According to LDA, NaCl-type HoN (remark: doubtful) has an electronic density of states near the Fermi level (within about 0.2 eV) of 5.050 states/eV per atom and a spin polarization near the Fermi level of -98.98 %.

According to r²SCAN, Ta₆C₂N (space group P312, No. 149) has an a of 5.360 angstrom and a length of lattice vector c of 4.920 angstrom.

At the HSE06@PBE level, the (010) SiGe surface (space group Ama2, No. 40) (H-terminated 11.1 Å slab) shows an electron affinity χ of 3.35 eV.

At the GGA-PBE level, the (100) Nb₂TiHf₃N₆ surface (space group C2/m, No. 12) (6.7 Å thick film) shows an average distance from each atom to its closest neighbor of 2.156 angstrom, a film thickness measured between the outermost atomic centers of 4.674 angstrom and a minimum distance between any two atoms of 2.062 angstrom.

At the GGA-PBE level, a neutral H interstitial defect in PtRh (space group R-3m, No. 166) (32 atoms per supercell) shows an electronic density of states near the Fermi level (within about 0.4 eV) of 1.474 states/eV per atom.

According to MACE-MPA-0 (machine-learned potential), the (110) B2 AlCo surface (space group Pm-3m, No. 221) (6.0 Å thick film) has a surface formation energy of 2.09 J m-2.

According to GGA-PBEsol, the (010) Nb₃Zr surface (space group Cmmm, No. 65) (12.0 Å thick film) has a work function φ of 4.34 eV.

At the PBE0@PBE level, an ultrathin sheet of CdI2-type HfSe₂ (4 layers thick) shows a theoretical VBM–CBM gap of 1.78 eV. In the lab, bulk HfSe2 (P-3m1) shows a band gap of 1.1 eV.